First-principles data

| Formula | Symmetry | Theory | Volume [Å³/atom] |
|---|---|---|---|
| ordered CdS0.8Te0.2 | I-4m2 | PET-MAD-S 1.6 (machine-learned potential) | 27 |
| Ba-Mg-Ag-Zn compound BaMg2Ag4Zn | R-3m | PET-OMAD-S (machine-learned potential) | 22 |